α-cristobalite SiO2(101) with 4.9 single silanols per nm², reaction O-SnBr3* + H2O → O-SnBr2(OH)* + HBr (co-reactant's ligand exchange; following O-H* + SnBr4 → O-SnBr3* + HBr; the grafted Sn is bonded to one O of the surface), 1.63 nm² cell; r2SCAN+rVV10; highest occupied orbital energy E_HOMO of the unreacted slab (vacuum level at zero) -8.02 eV; lowest unoccupied orbital energy of the unreacted slab on the vacuum scale -3.98 eV; change in outward dipole moment per cell from the initial surface to the transition state -0.42 e Å
GaN(101̄0) with NH₂ and H coadsorbed on all surface Ga and N sites, respectively (one per site), reaction N-Ga(NMe2)2* + NH3 → N-Ga(NH2)(NMe2)* + HNMe2 (co-reactant's ligand exchange; following N-H* + Ga(NMe2)3 → N-Ga(NMe2)2* + HNMe2; the grafted Ga is bonded to one NH and one NH2 of the surface), A_cell = 0.99 nm²; r2SCAN+rVV10; highest occupied orbital energy E_HOMO of the unreacted slab (vacuum level at zero) -4.46 eV; lowest unoccupied orbital energy of the unreacted slab on the vacuum scale -3.09 eV; vacuum-referenced highest occupied level of the reacted slab once any volatile product has desorbed -4.84 eV; vacuum-referenced LUMO level of the slab after the step and desorption of any gaseous product -2.54 eV
α-Al₂O₃(0001), chlorinated, with terminal Cl and bridging OH coverages of 5.1 and 5.1 nm⁻², reaction O-H* + InMe3 → O-InMe2* + CH4 (first ligand exchange), A_cell = 1.37 nm²; r2SCAN+rVV10; highest occupied orbital energy E_HOMO of the unreacted slab (vacuum level at zero) -8.77 eV; lowest unoccupied orbital energy of the unreacted slab on the vacuum scale -2.81 eV; vacuum-referenced highest occupied level of the reacted slab once any volatile product has desorbed -7.80 eV; vacuum-referenced LUMO level of the slab after the step and desorption of any gaseous product -3.12 eV
otherwise clean AlN(11-20), reaction H2O(g) + C2H5* → OH* + C2H6(g) (exchange with a surface group; the molecule's H atom bonds to the surface group's C atom, and the rest of the molecule stays on the surface) at a surface Al atom, a neighbouring N bears H, 1.07 nm² cell; r2SCAN+rVV10 (remark: its k-points omit Γ, so the gap may be too wide); highest occupied orbital energy E_HOMO of the unreacted slab (vacuum level at zero) -5.60 eV; lowest unoccupied orbital energy of the unreacted slab on the vacuum scale -2.32 eV; vacuum-referenced highest occupied level of the reacted slab once any volatile product has desorbed -5.98 eV; vacuum-referenced LUMO level of the slab after the step and desorption of any gaseous product -2.42 eV
a-Si₃N₄ surface at coverages of 4.3 nm⁻² for NH₂ and 4.3 nm⁻² for NH, etch step (*N)SiF3 + H2O(g) → *NH + SiF3(OH)(g) (H2O breaking the last Si-N back bond; once the site has reacted with 2 HF), Si center with bond distances of 1.57, 1.58 and 1.59 Å to F and 1.68 Å to N before reaction, 1.68 Å bond cleaved, 1.16 nm² simulation cell; r2SCAN+rVV10 (remark: its edge-sharing tetrahedra may be unusually reactive; one patch of a glass that a learned potential made; one site of one small amorphous model; the reference surface relaxed to a lower form; the surface is metastable, as it has a lower form); E_HOMO of the reacted slab (E_vac = 0, any gas product removed) -4.79 eV; E_LUMO − E_vac of the slab (after the step, any gaseous product desorbed) -0.76 eV; change in outward dipole moment per cell after the reaction step and removal of any gaseous product, relative to the surface before the step 0.20 e Å
clean AlAs(110) slab, reaction GaCl(g) → GaCl* (adsorption of a growth species), A_cell = 1.36 nm²; r2SCAN+rVV10 (remark: its k-points omit Γ, so the gap may be too wide); top of the occupied states of the slab before adsorption, relative to vacuum -5.81 eV; LUMO of the slab before adsorption vs. vacuum -3.96 eV; E_HOMO of the slab after adsorption, referenced to the vacuum level -5.65 eV; vacuum-aligned LUMO of the slab after adsorption -3.82 eV
(2×1) Si₀.₅Ge₀.₅(100) with one hydrogen atom chemisorbed on each atom of the surface dimers, etch step (*Ge)(*Si)Ge(OH)2 + H2O(g) + H2O(g) → (*Si)Ge(OH)3 + *GeH + H2O(g) (H2O breaking the Ge-Ge back bond, with a second H2O as the proton's relay; once the site has reacted with 1 H2O), at the Ge whose 2.44 Å bond ruptures, initially bound to O at 1.79 and 1.80 Å, Si at 2.40 Å and Ge at 2.44 Å, lateral cell area 1.22 nm²; r2SCAN+rVV10 (remark: its k-points omit Γ, so the gap may be too wide; one random arrangement of the alloy); slab valence band maximum (VBM) including surface states, relative to vacuum, before reaction -5.06 eV; slab conduction band minimum (CBM) including surface states, relative to vacuum, before reaction -3.37 eV; E_HOMO of the reacted slab (E_vac = 0, any gas product removed) -5.04 eV
Si(111), with one H on each top Si atom, etch step (*Si)2SiBr2 + HBr(g) → (*Si)SiBr3 + *SiH (HBr breaking the Si-Si back bond; once the site has reacted with 1 HBr), 1.15 nm² cell; r2SCAN+rVV10 (remark: its k-points omit Γ, so the gap may be too wide); slab valence band maximum (VBM) including surface states, relative to vacuum, before reaction -5.39 eV; slab conduction band minimum (CBM) including surface states, relative to vacuum, before reaction -3.91 eV
clean bixbyite In₂O₃(111) surface, etch step *OH + *OH → *O + H2O(g) (H2O forming from OH and a neighbouring OH; once the site has reacted with 2 HF), A_cell = 1.78 nm²; r2SCAN+rVV10 (remark: the initial surface may have a lower form); slab valence band maximum (VBM) including surface states, relative to vacuum, before reaction -6.28 eV; slab conduction band minimum (CBM) including surface states, relative to vacuum, before reaction -4.90 eV
bare monoclinic ZrO₂(1̄11), reaction SiH(NMe2)3 → SiH(NMe2)2* + NMe2* (dissociative adsorption), A_cell = 1.33 nm²; r2SCAN+rVV10; highest occupied orbital energy E_HOMO of the unreacted slab (vacuum level at zero) -6.88 eV; lowest unoccupied orbital energy of the unreacted slab on the vacuum scale -2.72 eV; dipole change Δp along the outward normal, adsorbed products vs. surface before the step 0.52 e Å
H-covered diamond(111), neutral P atom on C's site, A_cell = 0.88 nm²; r2SCAN+rVV10 (remark: a carrier lies partly on the slab's underside; its k-points omit Γ, so the gap may be too wide); highest occupied level of the slab with P in the top atomic layer, relative to vacuum -3.04 eV; lowest unoccupied level of the slab with P in the top atomic layer, relative to vacuum -1.33 eV; highest occupied level of the slab (with P in the top atomic layer, without that site's H, relative to vacuum) -3.98 eV; lowest unoccupied level of the slab (with P in the top atomic layer, without that site's H, relative to vacuum) -0.81 eV
a-Si₂N₂O slab carrying 1.7 NH₂, 3.4 OH and 3.4 NH per nm² of surface, etch step (*NH)(*O)Si(OH)2 + H2O(g) → (*NH)Si(OH)3 + *OH (H2O breaking the Si-O back bond, with a neighbouring group of the surface as the proton's relay; once the site has reacted with 1 H2O), Si center with bond distances of 1.62, 1.63 and 1.66 Å to O and 1.71 Å to N before reaction, 1.66 Å bond cleaved, 1.18 nm² simulation cell; r2SCAN+rVV10 (remark: one patch of a glass that a learned potential made; one site of one small amorphous model; the surface is metastable, as it has a lower form); slab valence band maximum (VBM) including surface states, relative to vacuum, before reaction -5.32 eV; slab conduction band minimum (CBM) including surface states, relative to vacuum, before reaction -0.92 eV
hydroxylated m-HfO₂(1̄11) with 2.3 terminal OH, 2.3 bridging OH and 2.3 H₂O per nm², reaction O-H* + WF6 → O-WF5* + HF (first ligand exchange), A_cell = 1.31 nm²; r2SCAN+rVV10; highest occupied orbital energy E_HOMO of the unreacted slab (vacuum level at zero) -6.56 eV; lowest unoccupied orbital energy of the unreacted slab on the vacuum scale -1.74 eV; change in outward dipole moment per cell from the initial surface to the transition state -0.41 e Å
Ge(110):H (1 H per top Ge), etch step (*Ge)(*GeH)2GeCl + HCl(g) → (*GeH)2GeCl2 + *GeH (HCl breaking the Ge-Ge back bond), A_cell = 1.36 nm²; r2SCAN+rVV10 (remark: its k-points omit Γ, so the gap may be too wide); slab valence band maximum (VBM) including surface states, relative to vacuum, before reaction -5.20 eV; slab conduction band minimum (CBM) including surface states, relative to vacuum, before reaction -3.07 eV
hydroxylated MgO(111) with 13.1 bridging OH per nm², etch step *Mg + *OH + HF(g) + H2O(g) → *Mg-F + H2O(g) + H2O(g) (HF turning OH into H2O, with H2O as the proton's relay), A_cell = 0.91 nm²; r2SCAN+rVV10; slab valence band maximum (VBM) including surface states, relative to vacuum, before reaction -3.82 eV; slab conduction band minimum (CBM) including surface states, relative to vacuum, before reaction -0.60 eV; E_HOMO of the reacted slab (E_vac = 0, any gas product removed) -4.11 eV; E_LUMO − E_vac of the slab (after the step, any gaseous product desorbed) -0.82 eV